Within DFT (r2SCAN), a neutral palladium-on-chromium antisite defect (Pd_Cr) in SnPd6Cr (space group P4/mmm) (32-atom supercell, referenced to the pure elements) is found to have a formation energy of 0.43 eV.